{"compound": "NaFeAlH6", "space_group": "F-43m", "method": "DFT (r2SCAN)", "remark": "the crystal is unstable", "mean energy to give off all its H2 [eV per molecule]": -0.19}
{"compound": "Mg3W2H18", "space_group": "P-3, No. 147", "method": "r2SCANh", "mean energy to give off all its H2 [eV per molecule]": 0.38, "mass that it can give off as H2 [%]": 3.96}
{"compound": "BeH2", "space_group": "Pnma, No. 62", "method": "DFT (r2SCAN)", "remark": "the crystal is unstable", "mean energy to give off all its H2 [eV per molecule]": 0.18}
{"compound": "ScIrH3", "space_group": "Cmcm, No. 63", "method": "DFT (r2SCAN)", "mean energy to give off all its H2 [eV per molecule]": 0.68, "mass that it can give off as H2 [%]": 1.26}